First-principles data

[ωB97M-V//r²SCAN+rVV10] atomic N adsorbed on amorphous SiO2 with 2.1 OSiMe3 and 2.1 OH per nm², coverage 0.69 per nm² (remark: not checked against measurements; distant slab atoms move, so it may depend on the cell's size; one small patch, and a learned potential made the glass; the surface is metastable, as it has a lower form; at best metastable, as a reacted form is lower in r2SCAN+rVV10; a bond of the surface opens): adsorption energy, defined as E(adsorbate/surface) − E(surface) − E(free adsorbate) = -1.06 eV, adsorption energy with respect to 1/2 N2(g) = 3.95 eV